crystal	symmetry	case	method	remark	result
gas-phase protonolysis SiH2(CH3)(N(CH3)2) + H2 → SiH3N(CH3)2 + CH4	-	-	PBE0-D3(BJ)//ωB97X-D3(BJ)	-	ΔHr(T = 298 K) -10.8 kJ mol⁻¹
a shorted capacitor of polar (Pca21) ZrO2 (001) between W(110) electrodes	-	8 cation planes thick, bcc W strained to fit the film, abrupt single-domain model, polarization counted from cubic fluorite, with 1/2 O added for each outermost cation at its top interface, polarized toward the top interface	LDA on r2SCAN+rVV10 geometries	not checked against measurements	out-of-plane electric field in the film (negative when opposite to the polarization) -1.4 MV/cm
wurtzite AlN	P6_3mc	beryllium–titanium complex (Be_Al–Ti_Al), in its lowest form at each charge	DFT (r2SCAN)	its two charges lie on unlike sites or axes; one charge would lose its carrier to a band; not checked against measurements	(1+/0) donor level above the valence band -0.06 eV; shift per unit pressure of the (+1/0) defect level measured from the valence band edge, ET − EV -18 meV/GPa; pressure coefficient of EC − ε(+1/0) 60 meV/GPa
MoP	P-6m2	free-standing 0.65 nm thick (11-20) film, 4 atomic layers, with 5.6 O atoms/nm² adsorbed in an ordered layer on the top face, 300 K, current along [0001]	PBEsol + non-self-consistent spin-orbit coupling on rescaled r2SCAN geometries	not checked against measurements; a lower magnetic state may have been missed; functionals differ widely on its moments	ballistic Landauer conductance per width 4.10 G₀/nm; ballistic electrical conductance divided by cross-section area 0.494 ×10¹⁵ S/m²; ballistic G/A as a fraction of the bulk value 0.652; conductivity relative to bulk at the same constant relaxation time 0.352; ballistic conductance relative to the clean film along the same crystal direction 0.752
monoclinic HfO2	-	aluminum–indium complex (Al_Hf–In_Hf), charge -1, spin 1/2, about C1 symmetry, nucleus: Hf with 7 O at 2.03 to 2.29 Å, 2.13 Å from the atom with the most spin	DD-PBE0 on HSE06 geometries	this charge is never the stable one	atomic spin population (Voronoi partitioning) -0.015 electrons
isolated Ag adatom on W(110) under 3% biaxial tensile strain	-	-	RPBE	not checked against measurements	minimum activation energy for surface diffusion by hopping 0.166 eV
α-cristobalite SiO2(101) with 4.9 single silanols per nm²	-	band of the O-H stretch of OH bonded to Hf (the highest in wavenumber of 3 such; one mode per cell) at the reacting site after the step O-HfCl(OH)2* + H2O → O-Hf(OH)3* + HCl (earlier: HfCl4 binds at O-H and loses Cl as HCl, then H2O replaces the grafted group's Cl with OH, releasing HCl (twice)), 1.6 nm² cell	r2SCAN+rVV10	not checked against measurements; the product may have lower forms	surface-normal component of the infrared intensity per cell 100 km/mol
gas-phase proton-transfer reaction RuClF4 + HCl → RuCl2F3 + HF	-	-	PW6B95-D3(BJ)//ωB97X-D3(BJ)	the same calculation in ωB97M-V missed its lab check on activation energies	H(TS) − H(separated reactants) at 298 K on the quartet path -32.4 kJ mol⁻¹
vacant O site near the interface of orthorhombic-phase HfO2(100) on amorphous Al2O3	-	0.8 Å into the orthorhombic HfO2 from interface 1, at a site bonded to 1 Al + 2 Hf	hybrid DFT (HSE06)	one site in one model; this method missed its lab check	vertical -1 → -2 transition level above the valence band maximum of orthorhombic HfO2 6.31 eV; reorganisation energy released in charge state -2 after vertical charge transition from -1 0.73 eV; vertical -2 → -1 transition level above the valence band maximum of orthorhombic HfO2 4.76 eV; reorganisation energy released in charge state -1 after vertical charge transition from -2 0.82 eV; mass-weighted atomic displacement on charge capture or emission, ΔQ (-1/-2) 3.2 amu^½ Å
alpha-Al2O3	R-3c	vanadium on the aluminum site, charge -1, spin 3/2, about C3 symmetry, nucleus: Al with 6 O at 1.81 to 1.98 Å, 3.52 Å from the atom with the most spin, mean of 3 alike	hybrid DFT (HSE06)	the isotropic part lacks core polarization	²⁷Al Fermi contact coupling A_iso 3.25 MHz; ²⁷Al anisotropic hyperfine constant b (A∥ = a + 2b) 0.55 MHz
Si-H bond cleavage in SiH(GeH3)2-H, a SiGe cluster model, by aqueous acid hydrolysis with H3O⁺	-	3 further explicit waters, etchant at 1 mol/L, direct path with no adduct	ωB97M-V/SMD//B3LYP-D4	this method missed its lab check; the change with temperature is unreliable; probably too high, as the hydronium must stay beside the bond	effective activation Gibbs energy at 80 °C (maximum rise above the lowest preceding minimum, reactants included) 145.9 kJ mol⁻¹; common logarithm of the transition-state theory (TST) rate per bond per second in 1 molar etchant at 80 °C -8.7; effective activation Gibbs energy at 160 °C (maximum rise above the lowest preceding minimum, reactants included) 160.3 kJ mol⁻¹; common logarithm of the transition-state theory (TST) rate per bond per second in 1 molar etchant at 160 °C -6.4
loss of one H atom from adsorbed CH3CNHCH2 to the Co/Si-terminated CoSi2(110) surface, leaving CH3CNHCH* and H*	-	-	r2SCAN+rVV10//rev-vdW-DF2	the same calculation in rev-vdW-DF2 missed its lab check	activation energy (Ea) relative to the adsorbed reactant state 0.87 eV
the gas-phase dissociative ionization e⁻ + VCp(OH) → V(OH) + Cp⁺ + 2 e⁻	-	-	ωB97M-V//ωB97X-D3(BJ)	not checked against measurements; unsure, as CCSD(T) disagrees	thermochemical threshold at 0 K 12.90 eV
amorphous GeSe	-	one N2 molecule	transition-state theory on r2SCAN+rVV10	not checked against measurements; a learned potential made the glass; uncertain by an order of magnitude or more; a real film may be far more permeable; in some cells a lower path may be missing, or the top is approximate, as no saddle converged, or the barrier is only a lower bound for its path	common logarithm of the infinite-dilution permeability in mol m⁻¹ s⁻¹ Pa⁻¹ at T = 25 °C (median of 5 supercells) -40.8; common logarithm of the infinite-dilution permeability in mol m⁻¹ s⁻¹ Pa⁻¹ at T = 200 °C (median of 5 supercells) -31.3; common logarithm of the infinite-dilution permeability in mol m⁻¹ s⁻¹ Pa⁻¹ at T = 400 °C (median of 5 supercells) -26.4
4H-SiC	-	gallium on the carbon site (Ga_C), 4H polytype, hexagonal (h) C site, neutral, 1 unpaired electron, averaged over directions	PBEsol (partly with r2SCAN force constants) + T-matrix and Boltzmann transport	the same calculation in r2SCAN missed its lab check; leaves out scattering by the defect's spin or reorientation; rough, as its electronic state depends on the k-points; sensitive to a small gap between the defect's levels	lattice thermal conductivity at 300 K for a defect concentration of 1 × 10¹⁷ cm⁻³ 419 W/(m·K); phonon thermal conductivity at 300 K and a defect density of 1 × 10¹⁸ cm⁻³ 379 W/(m·K); κ_lat(300 K) at a defect concentration of 1×10¹⁹ cm⁻³ 267 W/(m·K); lattice thermal conductivity at 300 K for a defect concentration of 1 × 10²⁰ cm⁻³ 124 W/(m·K)
Ge(110), with one F on each top Ge atom	-	etch step (*Ge)GeF3 + H(g) → *Ge• + GeHF3(g) (H• breaking the last Ge-Ge back bond; once the site has reacted with 2 F2), 1.36 nm² cell	r2SCAN+rVV10	other bonds change too	ZPVE correction to ΔE_rxn (separated products relative to separated reactants) 0.18 eV
a single P adatom on monolayer 1T-HfS2	-	-	r2SCAN+rVV10	not checked against measurements	adatom binding energy relative to the free atom (negative = bound) -1.166 eV
a-Ga-Zn-O (cation ratio Ga:Zn = 2:1)	-	Ga atom (neighbours O at 1.80, 1.81, 1.90 and 1.96 Å; nearest metal Zn at 2.89 Å; 4.81 Å from the defect) at an O vacancy (charge +1; the missing O was bonded to 2 Ga and 1 Zn; nearest metals Ga at 1.7 Å, Zn at 2.3 Å, Ga at 3.1 Å, Ga at 3.3 Å and Ga at 3.4 Å)	HSE06 on r2SCAN geometries	not checked against measurements; a learned potential made the glass; it may ionize in a larger cell; this method's Ga and In couplings were 30 to 70% too small in two measured radicals; the isotropic part lacks core polarization; this form is never the stable one in HSE06	⁶⁹Ga isotropic hyperfine coupling constant 56.9 MHz; ⁶⁹Ga principal hyperfine coupling (smallest in magnitude) 55.6 MHz; principal ⁶⁹Ga hyperfine coupling constant of intermediate magnitude 55.9 MHz; ⁶⁹Ga hyperfine coupling Azz (largest-magnitude principal value) 59.0 MHz
cubic Mo3Si	Pm-3n	molybdenum diffusion via vacancies, self-diffusion	RPBE on r2SCAN geometries	not checked against measurements; an upper bound; activation energies built on it missed their lab check	migration energy for three-dimensional diffusion 2.98 eV
third transition state in the aqueous cleavage of the Si-O bond of SiF3-OAl(OH)3⁻ (a cluster model of a silicate of Al) by HF with H3O⁺	-	3 further explicit waters, etchant at 1 mol/L, its parts already together, associative path; at this point: Si-O forms	ωB97M-V/SMD//B3LYP-D4	-	Wiberg bond order between the central Si and the leaving O 0.57; central Si atomic charge (IAO) 2.05 e; IAO atomic charge on the departing O atom -0.85 e; Si-O Wiberg bond order (forming bond) 0.06
cubic BN	F-43m	magnesium–magnesium complex (Mg_B–Mg_B), charge 0, spin 1, about C2v symmetry, nucleus: N with 3 B at 1.51 to 1.53 Å and 1 Mg at 1.84 Å, 2.75 Å from the atom with the most spin, mean of 2 alike	r2SCAN on HSE06 geometries	probably depends on the cell's size; in a test radical the isotropic part was over 25% off the all-electron value	¹⁴N isotropic hyperfine coupling constant 4.12 MHz; ¹⁴N dipolar HFCC A_dip (A∥ = A_iso + 2A_dip) 3.76 MHz
hexagonal TaN	P-6m2	freestanding 0.72-nm-thick (0001)-oriented thin film, 5 atomic layers, both faces Ta-terminated, with 6.7 H atoms/nm² adsorbed in an ordered layer on the top face	RPBE on rescaled r2SCAN geometries	functionals differ widely on its moments	Fermi-level DOS normalized per conductor atom 0.363 states/(eV atom)
HfSiO4	I41/amd	B on Si's site next to Y on Hf's site, charge -1, spin 1/2, about Cs symmetry, nucleus: Hf with 8 O at 2.06 to 2.45 Å, 2.2 Å from the atom with the most spin	DD-PBE0 on HSE06 geometries	the isotropic part lacks core polarization	isotropic hyperfine coupling constant of ¹⁷⁷Hf -39.8 MHz; dipolar ¹⁷⁷Hf hyperfine coupling constant T (A∥ = a_iso + 2T) 2.97 MHz
one additional Br atom incorporated in an amorphous Ta36Si14N50 matrix	-	mean over cells, without zero-point energy	PBEsol on rescaled r2SCAN geometries	not checked against measurements; a most stable site has a host atom moved to another place, and a lower one may have been missed; the glass itself settled at a site, which makes this unsure; a learned potential made the glass	dissolution energy per atom from gaseous Br2 at the most stable site -0.34 eV